compound & space group & functional & mixing energy relative to SrTiO3 and SrZrO3 in the Pm-3m structure [meV atom⁻¹] \\
\hline
tetragonal ordered SrZr0.5Ti0.5O3 & P4/mmm & PBE & 14.99 \\